According to RPBE, nickel disilicide (Fm-3m) (CaF2 prototype, tensile axis ∥ [111], all other σij = 0) (remark: past the first instability in r2SCAN) has a σ_true at 27.5% tensile strain of 21.8 GPa, a σ_true at 28.6% tensile strain of 21.9 GPa, a σ_true at 30% tensile strain of 21.8 GPa and a σ_true at 32.5% tensile strain of 20.9 GPa. According to RPBE, ZnSe (F-43m) (in tension along [110], other stresses relaxed) has a σ_true at 15% tensile strain of 6.88 GPa, a σ_true at 17.5% tensile strain of 7.32 GPa, a σ_true at 20% tensile strain of 7.61 GPa, a σ_true at 22.5% tensile strain of 7.78 GPa, a σ_true at 25% tensile strain of 7.83 GPa and a σ_true at 27.5% tensile strain of 7.78 GPa. According to RPBE, titanium dioxide (I41/amd) (anatase, uniaxial-stress tensile loading along [110]) has a σ_true at 1% tensile strain of 1.59 GPa, a σ_true at 2.5% tensile strain of 3.99 GPa and a σ_true at 5% tensile strain of 8.03 GPa. According to GGA-PBEsol, HfB2 (P6/mmm) (AlB2-type structure, in tension along [10-10], other stresses relaxed) has a σ_true at 1% tensile strain of 5.67 GPa, a σ_true at 2.5% tensile strain of 13.5 GPa, a σ_true at 5% tensile strain of 24.6 GPa, a σ_true at 7.5% tensile strain of 32.3 GPa, a σ_true at 10% tensile strain of 36.6 GPa and a σ_true at 12.5% tensile strain of 38.0 GPa. According to GGA-PBEsol, chromium disilicide (P6222) (C40 structure, uniaxial tension along [2-1-10], all other stress components relaxed) has a σ_true at 1% tensile strain of 3.86 GPa, a σ_true at 2.5% tensile strain of 9.10 GPa, a σ_true at 5% tensile strain of 16.5 GPa, a σ_true at 7.5% tensile strain of 22.4 GPa, a σ_true at 10% tensile strain of 26.9 GPa and a σ_true at 12.5% tensile strain of 30.2 GPa. At the r²SCAN level, Ga2O3 (R-3c) (corundum-type structure, in tension along [2-1-10], other stresses relaxed) shows a σ_true at 1% tensile strain of 2.99 GPa, a σ_true at 2.5% tensile strain of 7.44 GPa, a σ_true at 5% tensile strain of 14.3 GPa, a σ_true at 7.5% tensile strain of 20.0 GPa and a σ_true at 10% tensile strain of 24.4 GPa. At the GGA-PBEsol level, dimolybdenum carbide (Pbcn) (ζ-Fe2N type, a < c < b, tensile σ along [010] only, all other stress components zero) (remark: past the first instability in r2SCAN) shows a σ_true at 27.5% tensile strain of 36.5 GPa, a σ_true at 30% tensile strain of 36.5 GPa, a σ_true at 32.5% tensile strain of 37.0 GPa, a σ_true at 35% tensile strain of 37.9 GPa, a σ_true at 37.5% tensile strain of 38.4 GPa and a σ_true at 40% tensile strain of 38.3 GPa. According to RPBE, cobalt monosilicide (P213) (B20 structure, loaded in tension along [110] under uniaxial stress) has a σ_true at 13.5% tensile strain of 22.8 GPa and a σ_true at 15% tensile strain of 22.2 GPa. According to r²SCAN, vanadium aluminum carbide (P63/mmc) (Mn+1AXn (MAX) phase, pulled along [0001], remaining stress components fully relaxed) has a σ_true at 15% tensile strain of 32.3 GPa, a σ_true at 17.5% tensile strain of 34.1 GPa, a σ_true at 20% tensile strain of 34.6 GPa, a σ_true at 22.5% tensile strain of 34.0 GPa and a σ_true at 25% tensile strain of 32.6 GPa. According to RPBE, an ordered alloy with C substituting for 1 of 8 Al atoms in aluminum nitride (P63mc) (wz-Al7CN8, charge-neutral, SG Cm, stretched along [0001] under uniaxial stress conditions) (remark: the cell distorts with no load, and only one orientation of that was followed) has a σ_true at 1% tensile strain of 2.81 GPa, a σ_true at 2.5% tensile strain of 7.18 GPa, a σ_true at 5% tensile strain of 14.4 GPa, a σ_true at 7.5% tensile strain of 20.9 GPa, a σ_true at 8.8% tensile strain of 23.3 GPa and a σ_true at 10% tensile strain of 25.1 GPa. According to r²SCAN, zinc oxide (P63mc) (wurtzite phase, strained uniaxially along the (10-10) normal, zero transverse strain) has a σ_true at 1.2% tensile strain of 2.50 GPa, a σ_true at 3% tensile strain of 6.15 GPa, a σ_true at 6% tensile strain of 11.9 GPa, a σ_true at 9% tensile strain of 17.2 GPa, a σ_true at 12% tensile strain of 21.8 GPa and a σ_true at 15% tensile strain of 25.1 GPa. According to RPBE, an ordered alloy with P substituting for 1 of 16 W atoms in tungsten (Im-3m) (neutral W15P supercell, space group Pm-3m, uniaxial tension along [100], transverse stresses relaxed) has a σ_true at 1% tensile strain of 3.12 GPa, a σ_true at 2.5% tensile strain of 7.39 GPa, a σ_true at 5% tensile strain of 13.2 GPa, a σ_true at 7.5% tensile strain of 17.5 GPa, a σ_true at 10% tensile strain of 20.5 GPa and a σ_true at 12.5% tensile strain of 21.9 GPa. At the optB88-vdW level, hafnium disulfide (P-3m1) (1T, tensile strain along [0001] with all other stresses allowed to relax) shows a σ_true at 1% tensile strain of 0.34 GPa, a σ_true at 2.5% tensile strain of 0.75 GPa, a σ_true at 5% tensile strain of 1.21 GPa, a σ_true at 7.5% tensile strain of 1.48 GPa, a σ_true at 8.8% tensile strain of 1.58 GPa and a σ_true at 10% tensile strain of 1.61 GPa. According to r²SCAN, HfSi2 (Cmcm) (C49 structure, axes c < a < b, in tension along [001], other stresses relaxed) has a σ_true at 1% tensile strain of 2.50 GPa, a σ_true at 2.5% tensile strain of 6.12 GPa, a σ_true at 5% tensile strain of 11.3 GPa, a σ_true at 7.5% tensile strain of 14.7 GPa and a σ_true at 10% tensile strain of 17.6 GPa. According to GGA-PBEsol, GeTe (R3m) (polar rhombohedral structure, in uniaxial strain normal to (0001), lateral lattice held) has a σ_true at 1.2% tensile strain of 0.63 GPa, a σ_true at 3% tensile strain of 1.46 GPa, a σ_true at 6% tensile strain of 2.47 GPa, a σ_true at 9% tensile strain of 3.12 GPa, a σ_true at 12% tensile strain of 3.47 GPa and a σ_true at 13.5% tensile strain of 3.62 GPa. According to r²SCAN, zirconium diboride (P6/mmm) (AlB2-type crystal, [10-10] tensile test, cell otherwise free to relax) has a σ_true at 12.5% tensile strain of 30.2 GPa. At the GGA-PBEsol level, rhodium aluminide (Pm-3m) ([100] tensile deformation with full transverse and shear relaxation) (remark: past the first instability in r2SCAN) shows a σ_true at 57.5% tensile strain of 43.8 GPa, a σ_true at 60% tensile strain of 43.3 GPa and a σ_true at 62.5% tensile strain of 42.6 GPa. According to GGA-PBEsol, CdTe (F-43m) (in uniaxial strain normal to (100), lateral lattice held) (remark: past the first instability in r2SCAN) has a σ_true at 27% tensile strain of 9.62 GPa, a σ_true at 30% tensile strain of 10.2 GPa, a σ_true at 33% tensile strain of 10.6 GPa, a σ_true at 36% tensile strain of 11.0 GPa, a σ_true at 39% tensile strain of 11.2 GPa and a σ_true at 42% tensile strain of 11.4 GPa. According to GGA-PBEsol, disilicon dinitride oxide (Cmc21) (sinoite structure, axes c < b < a, uniaxial tension along [001], other stresses relaxed) has a σ_true at 1% tensile strain of 3.00 GPa, a σ_true at 2.5% tensile strain of 7.50 GPa, a σ_true at 5% tensile strain of 14.9 GPa, a σ_true at 7.5% tensile strain of 22.2 GPa, a σ_true at 10% tensile strain of 29.1 GPa and a σ_true at 12.5% tensile strain of 35.3 GPa. According to GGA-PBEsol, strontium fluoride (Fm-3m) (CaF2 prototype, tensile axis ∥ [110], all other σij = 0) (remark: past the first instability in r2SCAN) has a σ_true at 15% tensile strain of 9.36 GPa, a σ_true at 17.5% tensile strain of 10.0 GPa, a σ_true at 20% tensile strain of 10.5 GPa, a σ_true at 22.5% tensile strain of 10.7 GPa, a σ_true at 25% tensile strain of 10.8 GPa and a σ_true at 27.5% tensile strain of 10.7 GPa. According to r²SCAN, nickel germanide (Pnma) (MnP-type, b < a < c, uniaxial tension along [001], all other stress components relaxed) has a σ_true at 8.1% tensile strain of 7.02 GPa, a σ_true at 8.5% tensile strain of 7.14 GPa, a σ_true at 8.8% tensile strain of 7.03 GPa, a σ_true at 9.1% tensile strain of 6.46 GPa, a σ_true at 9.4% tensile strain of 1.06 GPa and a σ_true at 10% tensile strain of 1.61 GPa. According to GGA-PBEsol, cobalt aluminide (Pm-3m) (strained along the (100) plane normal, no lateral cell relaxation) has a σ_true at 18% tensile strain of 27.3 GPa, a σ_true at 21% tensile strain of 29.1 GPa, a σ_true at 24% tensile strain of 30.7 GPa and a σ_true at 27% tensile strain of 32.3 GPa. According to r²SCAN, titanium disilicide (P6222) (C40 structure, uniaxial tension along [2-1-10], all other stress components relaxed) has a σ_true at 15% tensile strain of 24.6 GPa and a σ_true at 17.5% tensile strain of 24.0 GPa. According to GGA-PBEsol, RuSi (Pm-3m) (in tension along [211], other stresses relaxed) has a σ_true at 1% tensile strain of 2.41 GPa, a σ_true at 2.5% tensile strain of 6.11 GPa and a σ_true at 5% tensile strain of 11.5 GPa.